Simulation summary

Within r2SCAN meta-GGA, Pd8Ga2S (space group #12) is found to have a ΔHf of -0.43 eV atom⁻¹.

CsPbPSe4 (space group Pnma) was studied in r²SCAN+rVV10, where its ΔHf equals -0.70 eV atom⁻¹.

Sc6GeSe5 (space group C2/m) was studied in r2SCAN meta-GGA, where its ΔHf equals -1.72 eV atom⁻¹.

Within r2SCAN meta-GGA, AgAu5Zn2 (space group #71) is found to have a ΔHf of -0.11 eV atom⁻¹.

PdTh2Se4 (space group #43) was studied in r²SCAN+rVV10, where its ΔHf equals -1.76 eV atom⁻¹.

Within r2SCAN meta-GGA, SrPd2Si (space group Pmmn) is found to have a ΔHf of -0.76 eV atom⁻¹.

Within r²SCAN+rVV10, Y2S3 (space group Ia-3) is found to have a ΔHf of -2.42 eV atom⁻¹. Experiment gives Y2S3 (P21/m) a formation enthalpy of -1180 kJ/mol (298 K).

Within r2SCAN meta-GGA, BaPd4In2 (space group #140) is found to have a ΔHf of -0.65 eV atom⁻¹.